Q: What does transition-state theory on ωB97M-V//r²SCAN+rVV10 give for the reaction [C2H2N3]* + Ru(EtCp)2 → EtCp* + [C2H2N3]Ru(EtCp) (Ru(EtCp)2 = bis(ethylcyclopentadienyl)ruthenium) at a full inhibitor layer of 1,2,4-triazole (bound by triazole + OH* → C2H2N3* + H2O; 3.4 per nm²) on a-SiO2 with an OH site density of 4.1 sites/nm² (1.45 nm² cell, gas at 10 Pa) (remark: not checked against measurements; a higher saddle may lie on the way; from a constrained structure, not a true saddle; one patch of a glass that a learned potential made; the slab has a lower form; with estimated vibrations)?
A: The activation energy for reaction out of the adsorbed state from the Arrhenius equation at 250 °C is 3.38 eV, the log10 of the surface reaction rate constant relative to the adsorbed state, k in s⁻¹, T = 250 °C is -21.5 and the log10 of the fraction of impinging molecules that react at 250 °C is -32.2.